DFT results

At the HSE06 level, orthorhombic Rb2CuAuO4 in Amm2, #38 shows a volume of 21.1 Å3/atom.

According to SevenNet-0 (machine-learned potential), Ce2PtRh5B2 in I4/mmm has a volume of 15.5 Å3/atom.